First-principles data

Crystal, Space group, System, Theory, Result
AlTi3, Fmmm, -, SCAN, mean density of states in a window of roughly ±0.4 eV centred on EF 1.018 states/eV per atom
C2GeTi3, P6_3/mmc, -, HSE, mean density of states in a window of roughly ±0.4 eV centred on EF 0.256 states/eV per atom
Cd6S3Se2Te, C2/m, -, r²SCAN, mean density of states in a window of roughly ±0.4 eV centred on EF 0.119 states/eV per atom
BaCd2Ge2, Fmmm, -, PBEsol+D3, mean density of states in a window of roughly ±0.4 eV centred on EF 0.318 states/eV per atom
Pd3Ta2Zn6Zr, Imm2, -, r²SCAN, mean density of states in a window of roughly ±0.4 eV centred on EF 0.296 states/eV per atom
C2HfW2, C2/m, -, HISS, mean density of states in a window of roughly ±0.4 eV centred on EF 0.330 states/eV per atom
AlCMo3N, P-3m1, -, r²SCAN, mean density of states in a window of roughly ±0.4 eV centred on EF 0.743 states/eV per atom
GeSi9Sn2, P3m1, +2.4% axial strain along [0001] at fixed cross-section, PBEsol+SOC, mean density of states in a window of roughly ±0.4 eV centred on EF 0.146 states/eV per atom
PTeY2, C2/m, -, vdW-DF3-opt1, mean density of states in a window of roughly ±0.4 eV centred on EF 0.354 states/eV per atom
Ta4Nb4NiPd3, I4mm, at 6 GPa, rMS-RPBEl, mean density of states in a window of roughly ±0.4 eV centred on EF 0.752 states/eV per atom
La3LuNa4O4, I4mm, -, r²SCAN, mean density of states in a window of roughly ±0.4 eV centred on EF 0.401 states/eV per atom
La2Ni4AsPN2, Amm2, -, HSE, mean density of states in a window of roughly ±0.4 eV centred on EF 0.393 states/eV per atom; mixing enthalpy with respect to Cmcm LaNi2AsN and Cmcm LaNi2PN -0.590 meV per atom